{"compound": "ErNi2Ge2", "space_group": "I4/mmm", "method": "DFT-r2SCAN", "Ge quadrupolar coupling constant CQ (absolute value) [MHz]": 33.9, "highest Ge NQR frequency [MHz]": 5.65}